Computed values

r²SCAN+rVV10 run on bare AlAs(110) surface, neutral Cd atom on Al's site, 1.36 nm² surface cell finished: ⟨d(Cd–host)⟩ for the bonds of Cd in the top atomic layer = 2.59 Å, average cadmium–host bond length (cadmium in the second atomic layer) = 2.65 Å, average cadmium–host bond length (cadmium in the third atomic layer) = 2.61 Å, ⟨d(Cd–host)⟩, layer 4 = 2.60 Å, d_avg of the Cd–host bonds with Cd in atomic layer 6 = 2.60 Å